Calculated properties

Mn cluster with 3 atoms on Ta(110), lowest-energy flat-lying configuration; r2SCAN+rVV10; shortest Mn-Mn bond length in the cluster 2.87 Å; closest contact with a surface Ta atom 2.61 Å; net atomic charge summed over the cluster, Bader method -0.15 e; net spin magnetization of the cluster by Hirshfeld partitioning 12.5 Bohr magnetons; cluster–substrate binding energy excluding the relaxation of the detached cluster (positive = bound) 8.81 eV